At the rev-vdW-DF2 level, *C$_{2}$H$_{2}$ → *CHC + *H on Mo(110) predosed with oxygen to 10.7 atoms nm⁻² (in-plane cell area 1.12 nm²) (remark: this method missed its lab check on clean surfaces' barriers; the layer rearranges into a lower form than its reference; the layer has a lower arrangement that the search missed; the layer rearranges into a higher form than its reference, and a lower one may exist) shows an E$_{a}$ of the reverse step, with the products adsorbed apart as the reference of 0.87 eV.